When AuCoCaGe₂ (F222) is calculated with HSE12s, the calculated bandgap is 0.00 eV.
When Sr2SbCl (R-3m) (on the lattice of Sr2AsCl) is calculated with HSE12, the calculated bandgap is 1.33 eV.
We ran MGGAC on Ir₃MnV₂ (P4/mmm) and found that its DOS near E_F (about ±0.4 eV) is 0.818 states/eV per atom, its spin polarization ratio near the Fermi energy is 46.73 % and its largest local magnetic moment (spin contribution) is 3.888 μ_B.
When Cu₂SrO₂ (I4₁/amd) is calculated with rigid-ion Morse (force field) (remark: doubtful: it relaxed to a cell whose proportions differ from the given one's by over 8%), the minimum optical phonon frequency ω_min at the Γ point (imaginary modes negative) is -63.59 1/cm.